Calculated properties

r2SCAN run on Ag5Br5F2 [C2/m] finished: V/N = 22.9 Å3/atom
r2SCAN run on CoSn4Bi [C2/c, monoclinic] finished: V/N = 26.2 Å3/atom
r2SCAN+rVV10 run on MgS2O6·6H2O [P-1, triclinic] finished: V/N = 10.3 Å3/atom
r2SCAN+U run on Li3Mo(PO4)2 [C2/m, monoclinic] finished: V/N = 10.1 Å3/atom
r2SCAN+rVV10 run on NbNi2TeSe2 [P21/m, monoclinic] finished: V/N = 20.1 Å3/atom
r2SCAN run on CoPt4 [R-3m, rhombohedral] finished: V/N = 14.6 Å3/atom
r2SCAN run on Rb2KScH6 [Fm-3m] finished: V/N = 19.0 Å3/atom
r2SCAN run on PbCrTcO6 [P312, trigonal] finished: V/N = 13.1 Å3/atom